Computed values

Pd2Hf3Si4 [C2/m] was studied in LDA, where its density of states within about 0.4 eV of the Fermi level equals 0.377 states/eV per atom. Within HSE06, SrPbAl2O6 (strontium lead aluminum oxide) [Fm-3m, cubic] is found to have a density of states within about 0.4 eV of the Fermi level of 0.373 states/eV per atom, a shear modulus (Hill average) of 59.52 GPa, a Young's modulus (Hill average) of 160.2 GPa, a highest zone-centre vibration of the computed cell of 788.8 cm⁻¹, a Poisson's ratio (Hill average) of 0.346 and a longitudinal speed of sound in a polycrystal of 6.019 km/s. Na2LiBa3SbBi2 [Amm2, orthorhombic] was studied in PBEsol, where its volume equals 34.3 Å³ per atom. A (100) film of Mn2AlSi (about 8 Å thick (on the ordered crystal's own axes), with Zn for the outermost Al) was studied in HSE06, where its computed band gap equals 0.00 eV. The (100) face of TlInF3 (thallium indium fluoride) [I4/mmm, tetragonal] (thickness t = 6.5 Å) was studied in HSE06, where its surface energy equals 0.26 J/m². Within SOGGA, the (11-20) face of CuFeSb (copper iron antimonide) [R3m, rhombohedral] (thickness t = 6.1 Å) (remark: doubtful: the cells may differ in a second way, such as a distortion that only some of them made, so their differences needn't come from the stated change) is found to have a density of states within about 0.2 eV of the Fermi level of 0.444 states/eV per atom, a spin polarisation near the Fermi level of -21.66 % and a largest spin moment on one atom of 2.602 μB. A Pb-for-P substitution in NaInP (sodium indium phosphide) [C2/m, monoclinic] (substitution level 1/12) was studied in AM05 (remark: doubtful: it includes the strain energy of another functional's geometry), where its substitution energy equals 1.42 eV. Within LAK, a Ga-for-Zr substitution in CdI2-type ZrTe2 (Ga doping level: 25%) is found to have a density of states within about 0.4 eV of the Fermi level of 0.388 states/eV per atom. A Se-for-Ti substitution in rutile TiO2 (substitution level 1/8) was studied in r2SCAN, where its lattice constant a equals 4.654 Å, its lattice constant c equals 2.990 Å, its mean distance from the doped site to its 6 nearest neighbours equals 2.077 Å and its change in volume per atom equals 3.740 %. the (100) Ba2SbSnP surface [P2_1/m, monoclinic] (thickness t = 7.4 Å) was studied in PBEsol, where its ionization potential equals 2.98 eV. A (001)-oriented slab of BaNiGe (barium nickel germanide) (about 8 Å thick, orientation given in the ordered crystal's axes, with silicon in place of the outermost germanium) was studied in HISS, where its computed band gap equals 0.00 eV. Within LDA, NaSr3Sb2H [Immm, orthorhombic] is found to have a mean electron mass of 0.68 electron masses. Within r2SCAN, a neutral In interstitial in Hf4InTe8 [R-3m] (26-atom cell) is found to have a largest shift of a host atom of 0.094 Å. SrZn3Ga9 [C2/m] was studied in PBEsol, where its density of states within about 0.4 eV of the Fermi level equals 0.348 states/eV per atom, its shear modulus (Hill average) equals 11.59 GPa, its Young's modulus (Hill average) equals 32.57 GPa and its Poisson's ratio (Hill average) equals 0.405. Within PBEsol, the (11-20) face of Cd3HgZnS5 (cadmium mercury zinc sulfide) [R3m, rhombohedral] (thickness t = 4.1 Å) is found to have an ionization potential of 5.89 eV. Within HSE06, InAlGa2SbAs3 [Pmm2] is found to have a mean distance from Ga to its 4 nearest neighbours of 2.523 Å. Within HSE06, the (010) face of SrCa5S6 (strontium calcium sulfide) [C2/m, monoclinic] (thickness t = 12.1 Å) is found to have a mean distance to the nearest neighbour of 2.776 Å, a distance between the film's outermost nuclei of 10.24 Å and a shortest distance between two atoms of 2.733 Å. A neutral Cu interstitial in KCuS (potassium copper sulfide) [P6_3/mmc, hexagonal] (24-atom host supercell) was studied in PBEsol, where its net spin moment of the cell equals 0.918 μB and its largest spin moment on one atom equals 0.131 μB. A neutral Ge monovacancy (site 2 of 2) in La8PtGe5 (lanthanum platinum germanide) [I-4, tetragonal] (28-atom cell, chemical potentials of the pure elements) was studied in PBEsol, where its defect formation energy equals 2.26 eV. A neutral Ti-on-Sn antisite in ScTiSnN (scandium titanium tin nitride) [P6_3mc, hexagonal] (32-atom cell, chemical potentials of the pure elements) was studied in PBEsol, where its defect formation energy equals 1.38 eV. Within PET-OMat-S (machine-learned potential), the (100) Ga4AlN3P2 surface [C2, monoclinic] (thickness t = 3.8 Å) is found to have a surface energy of 1.35 J/m². The (110) face of Ti-Pt-Al compound TiPt2Al [P4/mmm, tetragonal] (thickness t = 8.0 Å) was studied in EAM (force field), where its surface energy equals 1.69 J/m². Within PBEsol, ZnCdGe2P2As2 [C2, monoclinic] is found to have a volume of 22.3 Å³ per atom. Within vdW-DF-C09, a Hf-for-Ta substitution in 2Ha-TaSe2 (substitution level 1/8) is found to have a substitution energy of -0.94 eV. Within PET-OMAD-S (machine-learned potential), the (0001) face of TaAlSi (tantalum aluminum silicide) [P3_212, trigonal] (thickness t = 9.0 Å) is found to have a surface energy of 2.19 J/m². An In-for-Si substitution in TaSi2 (tantalum silicide) [P3_212, trigonal] (substitution level 1/18) was studied in r2SCAN, where its density of states within about 0.4 eV of the Fermi level equals 0.275 states/eV per atom. Within OFR2, the (11-20) face of V-Cu compound VCu2 [P6/mmm, hexagonal] (thickness t = 8.3 Å) (remark: doubtful: it includes the strain energy of another functional's geometry) is found to have a surface energy of 2.41 J/m². the Mo-Ir-Co compound MoIr2Co [Cmcm, orthorhombic] was studied in PBEsol+DMFT, where its largest lasting moment of a d shell in the paramagnet equals 0.289 μB and its largest instantaneous moment of a d shell equals 1.756 μB. Within r2SCAN+rVV10, an Al-for-Ge substitution in Co6SiGe2 [P-62m, hexagonal] (substitution level 1/6) is found to have a density of states within about 0.4 eV of the Fermi level of 0.806 states/eV per atom, a spin polarisation near the Fermi level of -67.07 % and a largest spin moment on one atom of 1.431 μB. A C-for-F substitution (2-fold site) in CaAg5F8 (calcium silver fluoride) [I-4, tetragonal] (substitution level 1/16) was studied in r2SCAN, where its density of states within about 0.4 eV of the Fermi level equals 0.258 states/eV per atom. Within mBEEF, the (10-11) face of La-In-Ga compound La4InGa2 [R-3m, rhombohedral] (thickness t = 4.5 Å) (remark: doubtful: it includes the strain energy of another functional's geometry) is found to have a surface energy of 0.75 J/m². Within LDA, the (110) surface of Sc8AgGa2 [C2/m] (4.4 Å film) (remark: doubtful: it includes the strain energy of another functional's geometry) is found to have a surface energy of 1.31 J/m².